First-principles data

At the PBE+SOC level, Cu6InBi (Pmm2, no. 25) (+1.2% (001) biaxial strain) shows a density of states within about 0.2 eV of the Fermi level of 0.295 states/eV per atom.
At the GGA-PBE level, ordered PdGe0.4Si0.6 (C2/m, no. 12) (P = 2 GPa) (remark: doubtful: the average over energy may be far from the value at the Fermi level itself, and can even change the other way) shows a density of states within about 0.2 eV of the Fermi level of 0.326 states/eV per atom.
According to GGA-PBEsol, LiPd2FeO4 (C2/m, no. 12) has a density of states within about 0.2 eV of the Fermi level of 0.429 states/eV per atom, a spin polarisation near the Fermi level of -19.04 % and a largest spin moment on one atom of 1.910 μB.
At the GGA-PBEsol level, CsCl-type NiAl (ε_biax = +1.6% in the (110) plane, all other strains zero) shows a density of states within about 0.2 eV of the Fermi level of 0.423 states/eV per atom, a mean Fermi velocity of 7.270 10⁵ m/s, an energy relative to the unstrained cell of 7.172 meV/atom and a mean in-plane stress, positive in tension of 6.054 GPa.
According to DFT-LDA, Zr2Nb3N5 (P-6m2, no. 187) has a density of states within about 0.2 eV of the Fermi level of 0.361 states/eV per atom.
At the GGA-PBEsol level, CrTiHfN3 (P3m1, no. 156) (+2% (0001) biaxial strain) shows a density of states within about 0.2 eV of the Fermi level of 0.424 states/eV per atom, a spin polarisation near the Fermi level of 1.85 % and a largest spin moment on one atom of 1.741 μB.
According to rSCAN, simple cubic Sb (remark: doubtful) has a density of states within about 0.2 eV of the Fermi level of 0.474 states/eV per atom.
At the GGA-PBEsol level, PtPdSi4 (R-3m, no. 166) shows a density of states within about 0.2 eV of the Fermi level of 0.460 states/eV per atom.
According to PW91, AuIn2 (R3m, no. 160) (+1.5% uniaxial deformation along [0001]) has a density of states within about 0.2 eV of the Fermi level of 0.438 states/eV per atom and a mean Fermi velocity of 10.49 10⁵ m/s.
At the SCAN level, TiNbO4 (I-4m2, no. 119) (sheared by +2.25% between the [100] and [001] axes) shows a density of states within about 0.2 eV of the Fermi level of 0.432 states/eV per atom, a spin polarisation near the Fermi level of 74.41 % and a largest spin moment on one atom of 0.473 μB.
According to PBE+rVV10L, GaTaCSn (P3m1) (at 1.5 GPa) has a density of states within about 0.2 eV of the Fermi level of 0.484 states/eV per atom.
According to GGA-PBEsol, TiCo2Hg (Fm-3m, no. 225) (in the TiCo2Sn lattice) (remark: doubtful) has a density of states within about 0.2 eV of the Fermi level of 0.428 states/eV per atom.
According to GGA-PBE, AuCu (Pm-3m) has a density of states within about 0.2 eV of the Fermi level of 0.322 states/eV per atom and an energy relative to the P-6m2 structure of -72.65 meV/atom.
According to DFT-LDA, BeGeCTe (R3m, no. 160) has a density of states within about 0.2 eV of the Fermi level of 0.526 states/eV per atom and a mean Fermi velocity of 7.170 10⁵ m/s.
At the GGA-PBE level, Si3CGe2 (P3m1, no. 156) (P = 8 GPa) shows a density of states within about 0.2 eV of the Fermi level of 0.189 states/eV per atom.
According to r2SCAN meta-GGA, LaCu2 (P6/mmm, no. 191) has a density of states within about 0.2 eV of the Fermi level of 0.578 states/eV per atom and a mean Fermi velocity of 5.769 10⁵ m/s.
According to vdW-DF-cx, a sheet of VSnS4 (on the lattice of VSnSe4) has a density of states within about 0.2 eV of the Fermi level of 0.470 states/eV per atom.
At the rev-vdW-DF2 level, WSnTe4 (P-6m2) shows a density of states within about 0.2 eV of the Fermi level of 0.390 states/eV per atom.
According to DFT-LDA, an ultrathin sheet of WReS4 (+2% uniaxial strain along the shortest lattice vector, other dimensions fixed) has a density of states within about 0.2 eV of the Fermi level of 0.533 states/eV per atom, an energy relative to the unstrained cell of 3.322 meV/atom and a uniaxial stress, positive in tension of 1.831 N/m.
At the r2SCAN meta-GGA level, HfRuTiN3 (Imm2, no. 44) (in the HfZrTiN3 lattice) shows a density of states within about 0.2 eV of the Fermi level of 0.284 states/eV per atom.
According to SCAN, GeInSbS4 (I-4m2) (remark: doubtful) has a density of states within about 0.2 eV of the Fermi level of 0.081 states/eV per atom.
According to GGA-PBEsol, a sheet of ReSSe has a density of states within about 0.2 eV of the Fermi level of 0.548 states/eV per atom, a largest spin moment on one atom of 0.000 μB and a spin polarisation near the Fermi level of 14.88 %.
According to DFT-LDA, SiGe (I-4m2) (on the lattice of SiSn) has a density of states within about 0.2 eV of the Fermi level of 0.455 states/eV per atom and a mean Fermi velocity of 11.72 10⁵ m/s.
According to GGA-PBEsol, Co3NiCu (R3m, no. 160) has a density of states within about 0.2 eV of the Fermi level of 0.901 states/eV per atom, a spin polarisation near the Fermi level of -65.28 % and a largest spin moment on one atom of 1.705 μB.
According to r2SCAN meta-GGA, AuSn2Sb2 (C222) (-2.25% uniaxial strain along [100], other dimensions held) has a density of states within about 0.2 eV of the Fermi level of 0.435 states/eV per atom.
At the GGA-PBEsol level, rock salt HgS (P = 2 GPa) shows a density of states within about 0.2 eV of the Fermi level of 0.471 states/eV per atom and a mean Fermi velocity of 5.546 10⁵ m/s.
At the WC level, PtPd4NiSi3 (Pm, no. 6) shows a density of states within about 0.2 eV of the Fermi level of 0.244 states/eV per atom.
According to RPBE, MgBi (P-6m2, no. 187) (-2% (0001) biaxial strain) has a density of states within about 0.2 eV of the Fermi level of 0.511 states/eV per atom and a mean Fermi velocity of 10.69 10⁵ m/s.
According to DFT-LDA, ScHf5 (P-62m) has a density of states within about 0.2 eV of the Fermi level of 0.687 states/eV per atom.
At the revTPSS level, ordered Ta0.5Nb0.5S1.5Se0.5 (P3m1, no. 156) shows a density of states within about 0.2 eV of the Fermi level of 0.817 states/eV per atom.
According to GGA-PBE, Pb2Si (Imm2, no. 44) has a density of states within about 0.2 eV of the Fermi level of 0.216 states/eV per atom.
According to PW91, NbCr2MoN4 (Pmm2, no. 25) has a density of states within about 0.2 eV of the Fermi level of 0.499 states/eV per atom.